Computed values

InNiPdZn (F-43m), (110) surface plane, 10.9 Å thick | vdW-DF-cx | calculated band gap: 0.00 eV
Pd4W, film with its surfaces parallel to the (001) planes, ≈8 Å thick, Pd → Pt substitution at the outermost Pd sites | HSE06 hybrid DFT | calculated band gap: 0.00 eV
Hf2CN (P4/nmm), (100) surface, 9.7 Å film | HSE03+SOC | calculated band gap: 0.00 eV
BiMnO4, film with its surfaces parallel to the (110) planes, thickness t ≈ 8 Å (ordered-cell indices), S substitution at the outermost O sites | PBEsol+DMFT | calculated band gap: 0.00 eV